Computed values

Formula & Symmetry & Case & Functional & Average volume per atom [Å³ per atom] \\
\hline
KGaC & P63/mmc & - & r²SCAN & 18.0 \\
SrCdZn₂Si₂ & P3̄m1, No. 164 & - & HSE & 20.8 \\
Cd₃HgS₄ & P4̄3m, No. 215 & - & HSE & 25.6 \\
Be₂Ge₂P₃Sb & C2, No. 5 & - & r²SCAN & 19.2 \\
Pb3ZnSTe2Se & Pm & - & r2SCAN+rVV10+SOC & 30.2 \\
SrCd₃Ga & I4mm, No. 107 & - & r²SCAN & 25.1 \\
Mg₄PdTl & I422, No. 97 & - & GGA-PBEsol & 21.0 \\
Rb₂NbSeI₂Br₃ & Fmm2, No. 42 & - & HSE & 37.6 \\
CsZn₂GaSe₄ & I222, No. 23 & - & GGA-PBEsol & 29.5 \\
Cd₃In₂O₆ & R3m, No. 160 & - & HSE & 14.9 \\
Y₂Sc₃In₂N₇ & R3m, No. 160 & -3% equibiaxial strain in (0001) & HSE & 12.0 \\
CdAl₄P₄Te & R3m, No. 160 & - & DFT-LDA & 22.1 \\
CoCuSn₂ & I4̄m2, No. 119 & - & GGA-PBEsol & 16.4 \\
NaPbSb & F4̄3m, No. 216 & - & r²SCAN & 34.6 \\
LaIn₂Ge₂ & P3̄m1, No. 164 & - & GGA-PBEsol & 25.3 \\
MgRh5 & P-62m & - & r²SCAN & 14.1 \\